DFT results

Ga-substituted m-phase ZrO2 (P21/c) with a Ga cation fraction of 12.5% and a compensating O-vacancy fraction of 3.12% (clamped to the polar phase's (111) plane at -2% biaxial strain, in its own lowest orientation, one quasi-random Zr28Ga4O62 cell) was studied in HSE06 on r²SCAN+rVV10 geometries (remark: not checked against measurements; the monoclinic phase is strongly distorted), where its calculated band gap (counting any defect levels) equals 5.24 eV.
Within r²SCAN+rVV10, cerium-doped o-HfO2 (Pbcn), dopant content 12.5% of cation sites (clamped to the polar phase's (001) plane at -2% biaxial strain, in its own lowest orientation, one quasi-random Hf28Ce4O64 cell) (remark: not checked against measurements) is found to have a calculated band gap (counting any defect levels) of 2.36 eV.
Within r²SCAN+rVV10, antipolar orthorhombic (Pbca) Hf0.5Zr0.5O2 with Ba on 6.25% of the cation sites and compensating vacancies on 3.12% of the O sites (clamped to the polar phase's (001) plane at -2% biaxial strain, in its own lowest orientation, one quasi-random Hf15Zr15Ba2O62 cell) (remark: not checked against measurements) is found to have a calculated band gap (counting any defect levels) of 4.34 eV.
Within r²SCAN+rVV10, Sb-substituted GaN in the zinc blende structure, with a Sb cation site fraction of 16.7% (stress-free, one quasi-random Ga40Sb8N48 cell) (remark: the same calculation in HSE06 missed its lab check) is found to have a calculated band gap (counting any defect levels) of 0.69 eV.
Within HSE06 on r²SCAN+rVV10 geometries, layered hexagonal phase of ZnO with scandium on 12.5% of the cation sites and a compensating cation-vacancy concentration of 6.25% of those sites, constrained to stay flat (stress-free, one quasi-random Zn39Sc6O48 cell) (remark: this method missed its lab check) is found to have a calculated band gap (counting any defect levels) of 3.07 eV.
La/Ta co-substituted Pca2₁ Hf0.5Zr0.5O2 (La on 6.25% of cation sites, Ta on 6.25% of cation sites) (clamped to the polar phase's (001) plane at 0% biaxial strain, in its own lowest orientation, one quasi-random Hf14Zr14La2Ta2O64 cell) was studied in r²SCAN+rVV10 (remark: not checked against measurements), where its calculated band gap (counting any defect levels) equals 4.12 eV.
Within r²SCAN+rVV10, a bilayer of SnSSe (Se-Sn-S from the bottom) on SnSSe (S-Sn-Se from the bottom) in AbC AcB stacking (sites lettered from the bottom, anions in capitals) (remark: not checked against measurements) is found to have a calculated band gap of 1.15 eV.
a (111)-oriented BaTiO3/CaTiO3 perovskite superlattice (3 and 1 cation planes in turn, stress-free, space group P1) was studied in r²SCAN+rVV10 (remark: not checked against measurements), where its calculated band gap equals 2.37 eV.
wurtzite Al0.67Sc0.33N co-doped with Ca (8.33% of cation sites) and Ti (8.33% of cation sites) (stress-free, one quasi-random Al24Sc16Ti4Ca4N48 cell) was studied in HSE06 on r²SCAN+rVV10 geometries (remark: this method missed its lab check), where its calculated band gap (counting any defect levels) equals 2.78 eV.
Within r²SCAN+rVV10, erbium- and fluorine-doped TiO2 anatase (1 Er in place of titanium and 1 F in place of oxygen in 16 formula units) (lowest arrangement found, stress-free, space group Pm) (remark: not checked against measurements; 4f levels left out) is found to have a calculated band gap of 2.56 eV.
Al,W co-doped antipolar orthorhombic Pbca Hf0.5Zr0.5O2 with 12.5% Al and 6.25% W on the cation sites (stress-free, one quasi-random Hf13Zr13Al4W2O64 cell) was studied in LDA (remark: not checked against measurements), where its calculated band gap (counting any defect levels) equals 2.32 eV.
antipolar orthorhombic (Pbca) ZrO2 with Nd on 6.25% of the cation sites and compensating vacancies on 1.56% of the O sites (clamped to the polar phase's (001) plane at +2% biaxial strain, in its own lowest orientation, one quasi-random Zr30Nd2O63 cell) was studied in r²SCAN+rVV10 (remark: not checked against measurements; 4f levels left out), where its calculated band gap (counting any defect levels) equals 3.94 eV.